Calculated properties

## rock-salt ScSe [Fm-3m], Na replacing Sc, 1 out of 16
r2SCAN+SOC results
density of states within about 0.4 eV of the Fermi level: 0.571 states/eV per atom

## Co3Ni5 [#10], neutral Ni vacancy (V_Ni) (site 3 of 3), 32-atom cell
HSE12 results
remark: doubtful: the cells may be in different spin or electronic states, so their differences needn't come from the stated change
density of states within about 0.4 eV of the Fermi level: 0.206 states/eV per atom
spin polarisation near the Fermi level: -8.28 %
net spin moment of the cell: 41.01 μB
largest spin moment on one atom: 2.271 μB

## cubic Laves phase NbCr2, vanadium dopant on a Nb site, 1 in 8
r2SCAN results
density of states within about 0.4 eV of the Fermi level: 1.047 states/eV per atom

## YbHg2 [#191]
HSE06 results
density of states within about 0.4 eV of the Fermi level: 0.378 states/eV per atom

## Mg2Y3Sc [P4/mmm], neutral Y vacancy (next to 8 Mg and 6 Y), 54-atom cell
N12 results
density of states within about 0.4 eV of the Fermi level: 1.405 states/eV per atom

## TaSe3 [P21/m], Pd substituting for Ta (site 2 of 2), 1 in 8
HSE06 results
density of states within about 0.4 eV of the Fermi level: 0.174 states/eV per atom

## BaSrMgTaO6 [#216]
SCAN+rVV10 results
density of states within about 0.4 eV of the Fermi level: 0.670 states/eV per atom

## Ti2CF2 MXene, neutral C vacancy (V_C), 35-atom cell
r2SCAN+D3(BJ) results
density of states within about 0.4 eV of the Fermi level: 0.434 states/eV per atom

## HfSb [#198]
HSE06 results
density of states within about 0.4 eV of the Fermi level: 0.343 states/eV per atom

## Zr2Al2Si2C5 [#166], Ga dopant on an Al site (Ga_Al), 12.5% Ga
r2SCAN results
remark: doubtful: differences from other cells or methods may come from unequal k-meshes, smearings or other settings
density of states within about 0.4 eV of the Fermi level: 0.130 states/eV per atom

## MgZrAl [P-62m], Zn substituting for Al (next to 2 Al, 3 Mg and 6 Zr), 1 in 9
HSEsol results
density of states within about 0.4 eV of the Fermi level: 0.443 states/eV per atom

## ZrRu3C [#221], Y dopant on a Zr site (Y_Zr), 1 in 8
HSE12s results
density of states within about 0.4 eV of the Fermi level: 0.210 states/eV per atom

## Y2Ir4RhB4 [Fmmm]
HSE06 results
remark: doubtful: the average over energy may be far from the value at the Fermi level itself, and can even change the other way
density of states within about 0.4 eV of the Fermi level: 0.212 states/eV per atom

## Sc12TiIn3 [#123]
r2SCAN results
density of states within about 0.4 eV of the Fermi level: 1.356 states/eV per atom

## Pt7Ge [#225], neutral Pt vacancy (V_Pt) (next to 12 Pt), 32-atom cell
WC results
density of states within about 0.4 eV of the Fermi level: 0.973 states/eV per atom

## Fe3Pt2Ni7 [P4/mmm]
r2SCAN+rVV10 results
density of states within about 0.4 eV of the Fermi level: 0.607 states/eV per atom
spin polarisation near the Fermi level: -58.99 %
largest spin moment on one atom: 3.348 μB

## HfAuAl [#187], neutral Au vacancy (V_Au), 36-atom cell
r2SCAN results
remark: doubtful
density of states within about 0.4 eV of the Fermi level: 0.499 states/eV per atom

## ZrAl2Si [I4/mmm], Sn substituting for Al, 1 in 18
HSE06 results
density of states within about 0.4 eV of the Fermi level: 0.299 states/eV per atom

## CaSc2Zn9 [#12], Au dopant on a Zn site (Au_Zn) (site 2 of 3), 1 in 27
LDA (VWN) results
density of states within about 0.4 eV of the Fermi level: 0.624 states/eV per atom

## nickel, Mg substitutional (Mg_Ni), 1 in 27
HISS results
remark: doubtful: the cell isn't fully relaxed
density of states within about 0.4 eV of the Fermi level: 0.263 states/eV per atom
spin polarisation near the Fermi level: -41.83 %
net spin moment of the cell: 22.38 μB
largest spin moment on one atom: 1.093 μB

## Ta3Pd [#223]
MS-PBEl results
density of states within about 0.4 eV of the Fermi level: 0.990 states/eV per atom

## Hf2TiCu4Si4 [#12]
TM results
density of states within about 0.4 eV of the Fermi level: 0.431 states/eV per atom

## Al4NPAs2 [Pmm2]
WC results
density of states within about 0.4 eV of the Fermi level: 0.049 states/eV per atom

## HfTa4VC4 [#10], S dopant on a C site (S_C) (next to 2 Hf, 3 Ta and 1 V), 1 in 16
AM05 results
density of states within about 0.4 eV of the Fermi level: 0.372 states/eV per atom

## Y3IrPtAgIn3 [#143], Ni dopant on a Pt site (Ni_Pt), 1 in 6
HSE06 results
density of states within about 0.4 eV of the Fermi level: 0.450 states/eV per atom

## HfZrMoN3 [#186], neutral Zr-on-Mo antisite defect (Zr_Mo), 48-atom cell
PBEsol results
density of states within about 0.4 eV of the Fermi level: 0.405 states/eV per atom

## CoGaGe [#129]
r2SCAN results
density of states within about 0.4 eV of the Fermi level: 0.343 states/eV per atom
spin polarisation near the Fermi level: 10.63 %
largest spin moment on one atom: 0.718 μB

## silver orthoarsenate [#218]
HSE06 results
density of states within about 0.4 eV of the Fermi level: 0.003 states/eV per atom

## Fe11Si5 [#221]
mBEEF results
density of states within about 0.4 eV of the Fermi level: 0.575 states/eV per atom
spin polarisation near the Fermi level: 56.82 %
largest spin moment on one atom: 2.850 μB

## Ta2MoAlN2 [#129], neutral C interstitial (C_i), 48-atom cell
MS1 results
density of states within about 0.4 eV of the Fermi level: 0.318 states/eV per atom

## WOs2Ga [P4/mmm]
r2SCAN-L results
density of states within about 0.4 eV of the Fermi level: 0.579 states/eV per atom

## LaPtPdIn [#187]
r2SCAN results
density of states within about 0.4 eV of the Fermi level: 0.462 states/eV per atom